Computed values

| Crystal | Space group | Case | measured | Theory | Remark | Result |
|---|---|---|---|---|---|---|
| FeIrPtGa | #216 | - | - | TM | - | atomic volume 14 Å³ per atom |
| Fe5Si | #189 | keeping the Ni5Si lattice | - | r2SCAN | - | DOS within ~0.2 eV of EF 0.881 states/eV per atom; degree of spin polarisation around EF -53.63 %; maximum site-projected spin moment 2.471 μB |
| AlIn | Pmmn | - | - | r2SCAN | doubtful: the k-mesh, or the interpolation on it, may be too coarse | DOS within ~0.4 eV of EF 0.414 states/eV per atom |
| YSc4N5 | #166 | - | - | MACE-MPA-0 (machine-learned potential) | without LO-TO splitting | highest phonon wavenumber at q = 0 (without LO–TO splitting) 628 cm-1 |
| Ga2Al2AsSb3 | #5 | - | - | MACE-MPA-0 (machine-learned potential) | - | lowest Γ-point phonon frequency excluding acoustic modes (imaginary reported as negative) 65.88 cm-1 |
| rhombohedral LiNbO3 | #161 | [0001], [11-20] shear strain component = +4.5% | unstrained LiNbO3 (R3c): smallest direct gap = 4.0 eV (single crystal, 298 K, direct transition) | HSE06 | - | calculated Eg^dir 5.023 eV; total energy per atom referenced to zero strain 4.014 meV/atom; shear stress τ 2.806 GPa |
| AgAlTe2 | #38 | - | - | HSE06 | - | DOS within ~0.4 eV of EF 0.087 states/eV per atom |
| Hf4NiGa | #124 | - | - | r2SCAN | - | atomic volume 19 Å³ per atom |